DFT results

Ba3SnO5 [P4/mmm], (210) surface; r²SCAN; surface energy 0.9 J/m²
aluminium antimonide (AlSb) [P42/mnm], (301) surface; r²SCAN; surface energy 0.5 J/m²
HfZr4Ge3 [I4/mcm], (321) surface; r²SCAN; surface energy 1.9 J/m²
Os2VAl [Fm-3m], (311) surface; r²SCAN; surface energy 3.6 J/m²